Computed values

According to DD-PBE0 on HSE06 geometries, Ga on P's site in zinc-blende InP (space group F-43m) (charge -1, spin 1/2, about C1 symmetry, nucleus: In with 1 Ga at 2.52 Å and 3 P at 2.58 to 2.59 Å, 2.52 Å from the atom with the most spin) (remark: the isotropic part lacks core polarization) has an isotropic ¹¹⁵In hyperfine coupling a of -117 MHz and an axial ¹¹⁵In hyperfine coupling b (A∥ = a + 2b) of -0.79 MHz.
At the DD-PBE0 on HSE06 geometries level, a mercury atom occupying an indium lattice site in bixbyite indium sesquioxide (space group Ia3̄) (charge 0, spin 1/2, on the In site with 6 O at a mean 2.19 Å, about C2 symmetry, nucleus: In with 6 O at 2.11 to 2.22 Å, 4.17 Å from the atom with the most spin, mean of 2 alike) (remark: the isotropic part lacks core polarization) shows an isotropic ¹¹⁵In hyperfine coupling a of -23.3 MHz and an axial ¹¹⁵In hyperfine coupling b (A∥ = a + 2b) of -0.48 MHz.